## Tl3CuBr6 (space group P21/c)
Boltzmann equation in r2SCAN+rVV10 results
average relative linewidth ⟨Γ/ω⟩ at 300 K from the r2SCAN phonon Boltzmann equation: 17.12 %

## Hf3CaN4 (space group P63/mmc)
r2SCAN results
density: 10.73 g/cm³
energy relative to competing phases: 24 meV per atom
atomisation energy per atom: 6.94 eV per atom
density of states at the Fermi energy: 0.19 per eV per atom

## HfSiTe3 (space group Pnma)
r2SCAN+rVV10 results
shear modulus of elasticity: 15 GPa
Young's modulus: 36 GPa

## Hg2GeSiAs4 (space group I-4), (116) face
r2SCAN+rVV10 results
γ_surf: 0.70 J m⁻²

## DyCuSn2 (space group Cmcm)
r2SCAN results
E_f: -0.39 eV per atom

## ZrSnSe4 (space group P-3m1), (10-14) surface
r2SCAN results
γ_surf: 0.32 J m⁻²

## CuRuZr (space group Cmcm)
r2SCAN with the coupling to phonons results
electronic specific heat coefficient γ calculated with r2SCAN: 7.08 mJ/(mol K²)

## Ga2La (space group P6/mmm)
PBEsol results
total magnetic moment per atom: 0.00 μB/atom

## 2H-CoBaO3 (space group P63/mmc)
Meep, on r2SCAN results
wire-grid polarizer extinction ratio at 248 nm: 14.8 dB
TM transmittance of the wire-grid polarizer at 248 nm: 49 %

## Ga3Mg3Li (space group C2/m), (001) face
r2SCAN results
remark: perhaps lowered by a distortion
γ_surf: 0.67 J m⁻²

## HfZnN2 (space group P3m1)
r2SCAN, averaged at 300 K, over all directions results
⟨mh*⟩: 0.58 m₀

## CsAgCu2Cl4 (space group I222)
r2SCAN+rVV10 results
total magnetic moment per atom: 0.00 μB/atom

## SnSr3N3 (space group R-3)
r2SCAN results
total magnetic moment per atom: 0.00 μB/atom

## Hf5N4 (space group P-3m1)
r2SCAN results
E_f: -1.76 eV per atom

## Al4Ga2O9 (space group P-3c1)
HSE06 results
computed smallest direct gap: 6.72 eV
bandgap calculated with spin–orbit coupling (SOC): 6.67 eV
density: 4.90 g/cm³
energy relative to competing phases: 18 meV per atom

## TiCu2Se3 (space group C2/m)
HSE06 results
computed smallest direct gap: 1.02 eV
bandgap calculated with spin–orbit coupling (SOC): 0.80 eV